Simulation summary

[PBEsol] ZnSiN₂ (#160), neutral zinc on the silicon site, 28-atom cell: maximum atomic displacement in the host lattice = 0.234 Å
[r²SCAN] CdHgSSe (R3m), neutral F interstitial, 28-atom cell: maximum atomic displacement in the host lattice = 0.249 Å
[PBE] Sr₂NiTeO₆ (#87), neutral interstitial hydrogen atom, 30-atom cell: maximum atomic displacement in the host lattice = 0.202 Å
[PBEsol] Hf3ZrO8 (P-4m2), neutral O vacancy (site 1 of 4), 48-atom cell: maximum atomic displacement in the host lattice = 0.100 Å
[PBEsol] SrPbGe₂O₆ (#123), neutral oxygen interstitial, 30-atom cell: maximum atomic displacement in the host lattice = 0.701 Å
[r2SCAN+D3(BJ)] MoSeS (#164), neutral sulfur interstitial, 36-atom cell: maximum atomic displacement in the host lattice = 1.508 Å
[PBE+D3(BJ)] HfZrSe₂Te₂ (#156), neutral interstitial lithium atom, 24-atom cell: maximum atomic displacement in the host lattice = 0.141 Å
[r²SCAN] CuPt-ordered InP₀.₅As₀.₅, neutral interstitial lithium atom, 28-atom cell: maximum atomic displacement in the host lattice = 0.072 Å